When an O atom (bonded to 1 In and 2 Ga at 1.84 to 2.18 Å) in melt-quenched amorphous InGaZnO4 (quench rate 3 K/ps) (quenched, defect-free, sample ID 3) is calculated with LAK on r2SCAN geometries (remark: such values missed their lab check; a learned potential made the glass), the electric quadrupole coupling constant C_Q of the O-17 nucleus is 5.15 MHz.